formula, system, functional, remark, "ΔΔE_TS (covered − clean, each vs. gas phase) [eV]"
surface reaction N2H4(ads) → NH2NH(ads) + H(ads) on Cp-covered Mo(110) (1.7 Cp nm⁻²), 1.75 nm² surface supercell, optB88-vdW//rev-vdW-DF2, the same calculation in rev-vdW-DF2 missed its lab check on clean surfaces' barriers; the clean surface's cell may differ in width, 0.19